We ran B3LYP on Mg2CdZnO4 [I-42m] and found that its magnetic moment per atom is 0.0 μB/atom. We ran r2SCAN+rVV10 on tetragonal ZnP₄ [P4₁2₁2, #92] and found that its magnetic moment per atom is 0.0 μB/atom. When orthorhombic Nb₂SbO₆F [Imma, #74] is calculated with DFT (r2SCAN), the magnetic moment per atom is 0.0 μB/atom. When cubic La₄PtIn₁₂ [Im3̄m, #229] is calculated with DFT (r2SCAN), the magnetic moment per atom is 0.0 μB/atom. When monoclinic Sr₃Zn₄Al₂ [C2/m, #12] is calculated with DFT (r2SCAN), the magnetic moment per atom is 0.0 μB/atom. When orthorhombic Cd₂ZnSe₂S [Cmc2₁, #36] is calculated with hybrid DFT (HSE06), the magnetic moment per atom is 0.0 μB/atom. We ran PBE0 on Ca2Cu2HfS5 [C2/m] and found that its magnetic moment per atom is 0.0 μB/atom. We ran hybrid DFT (HSE06) on monoclinic LaB₃O₆ [C2/c, #15] and found that its magnetic moment per atom is 0.0 μB/atom. When D022 VAl3 [I4/mmm] is calculated with DFT (r2SCAN), the magnetic moment per atom is 0.0 μB/atom. When rhombohedral Ni₃Tl₂S₂ [R3̄m, #166] is calculated with r2SCAN+rVV10 (remark: the magnetic order is undecided), the magnetic moment per atom is 0.1 μB/atom. When monoclinic Nb₂Se₃ [P2₁/m, #11] is calculated with DFT (r2SCAN), the magnetic moment per atom is 0.0 μB/atom. When tetragonal Ba₂CuUO₆ [I4/m, #87] is calculated with DFT (r2SCAN), the magnetic moment per atom is 0.0 μB/atom. We ran DFT (r2SCAN) on orthorhombic Pd₈InGe₂ [Immm, #71] and found that its magnetic moment per atom is 0.0 μB/atom. We ran r2SCAN+rVV10 on NiAs-type IrSn [P6₃/mmc, #194] and found that its magnetic moment per atom is 0.0 μB/atom. We ran DFT (r2SCAN) on cubic Y₃AlC [Pm3̄m, #221] and found that its magnetic moment per atom is 0.0 μB/atom. When cubic HfRu [Fd3̄m, #227] is calculated with DFT (r2SCAN), the magnetic moment per atom is 0.3 μB/atom. We ran DFT (r2SCAN) on TiCuAl2 [P4/mmm] and found that its magnetic moment per atom is 0.0 μB/atom. When tetragonal AgAlSnSe₄ [I4̄, #82] is calculated with DFT (r2SCAN), the magnetic moment per atom is 0.0 μB/atom. We ran DFT (r2SCAN) on AgAlO2 [Pna21] and found that its magnetic moment per atom is 0.0 μB/atom. When tetragonal MgPt₅Si [P4/mmm, #123] is calculated with DFT (r2SCAN), the magnetic moment per atom is 0.0 μB/atom. We ran DFT (r2SCAN) on tetragonal MgNiIr [P4₃22, #95] and found that its magnetic moment per atom is 0.0 μB/atom. We ran r2SCAN+rVV10 on trigonal NaIn₂Sn₃ [P3̄m1, #164] and found that its magnetic moment per atom is 0.0 μB/atom. We ran DFT (r2SCAN) on ζ-Mn₂N and found that its magnetic moment per atom is 0.0 μB/atom. We ran r2SCANh on c-In₂O₃ and found that its magnetic moment per atom is 0.0 μB/atom. When rhombohedral Fe₅Ga₂Si [R3̄m, #166] is calculated with DFT-PBEsol, the magnetic moment per atom is 0.0 μB/atom. We ran r2SCAN+U on trigonal BaMg₂Sb₂ [P3̄m1, #164] and found that its magnetic moment per atom is 0.0 μB/atom. When cubic RhZn₇ [Fm3̄m, #225] is calculated with DFT (r2SCAN), the magnetic moment per atom is 0.0 μB/atom. We ran DFT (r2SCAN) on α-Sr₃(PO₄)₂ and found that its magnetic moment per atom is 0.0 μB/atom. When orthorhombic MgCd₂ZnO₄ [Imma, #74] is calculated with DFT (r2SCAN), the magnetic moment per atom is 0.0 μB/atom. When rhombohedral Sr₃Sc₄O₉ [R3, #146] is calculated with r2SCAN+rVV10, the magnetic moment per atom is 0.0 μB/atom. We ran DFT (r2SCAN) on cubic Sr₆HfO₈ [Fm3̄m, #225] and found that its magnetic moment per atom is 0.0 μB/atom. When NaCl-type HgPo is calculated with DFT (r2SCAN), the magnetic moment per atom is 0.0 μB/atom.